First-principles data

compound	symmetry	functional	density of states within about 0.2 eV of the Fermi level [states/eV per atom]
Zr$_2$S$_3$	R$\bar{3}$	DFT (r2SCAN)	0.409